Calculated properties

Calculations on PbSn [R-3m, #166] (input structure in space group R3m) with PW91 (remark: doubtful) yield a density of states within about 0.2 eV of the Fermi level of 0.532 states/eV per atom and a mean Fermi velocity of 14.92 10⁵ m/s.

With PBE+D3(BJ), we obtain for TaAsI [P-6m2, #187] a density of states within about 0.2 eV of the Fermi level of 0.521 states/eV per atom.

With DFT-PBE, we obtain for SmLa [R-3m, #166] a density of states within about 0.2 eV of the Fermi level of 4.414 states/eV per atom, a spin polarisation near the Fermi level of 64.89 % and a largest spin moment on one atom of 5.632 μB.

Calculations on GaAl2 [I4/mmm, #139] with DFT-PBEsol yield a density of states within about 0.2 eV of the Fermi level of 0.403 states/eV per atom.

With DFT-PBE, we obtain for MnP-type NiSi [Pnma] (remark: doubtful: the k-mesh, or the interpolation on it, may be too coarse) a density of states within about 0.2 eV of the Fermi level of 0.268 states/eV per atom.

With DFT-PBE, we obtain for Co2PtSi6 [P-3m1] a density of states within about 0.2 eV of the Fermi level of 0.241 states/eV per atom.

Calculations on K2NiF4-type Sr2RuO4 (+2% [100] uniaxial strain) with DFT-PBE yield a density of states within about 0.2 eV of the Fermi level of 0.506 states/eV per atom, a spin polarisation near the Fermi level of 7.97 %, a largest spin moment on one atom of 0.284 μB, an energy relative to the unstrained cell of 2.606 meV/atom and a uniaxial stress, positive in tension of 2.888 GPa.

Calculations on Ag3In4Sn [Pm] with DFT-PBE yield a density of states within about 0.2 eV of the Fermi level of 0.395 states/eV per atom.

Calculations on Zr2TiS6 [P-3m1, #164] with DFT-PBE yield a density of states within about 0.2 eV of the Fermi level of 0.348 states/eV per atom.

Calculations on InAuN2 [R-3m, #166] with DFT (r2SCAN) yield a density of states within about 0.2 eV of the Fermi level of 0.567 states/eV per atom and a mean Fermi velocity of 5.106 10⁵ m/s.

Calculations on CoCuAl5 [Cm, #8] (-1% biaxial strain parallel to (010)) with DFT-PBEsol yield a density of states within about 0.2 eV of the Fermi level of 0.431 states/eV per atom, an energy relative to the unstrained cell of 1.220 meV/atom and a mean in-plane stress, positive in tension of -1.336 GPa.

With DFT-PBEsol, we obtain for PdCoOS [R3m, #160] (-1.2% [0001] uniaxial strain) (remark: doubtful) a density of states within about 0.2 eV of the Fermi level of 0.365 states/eV per atom.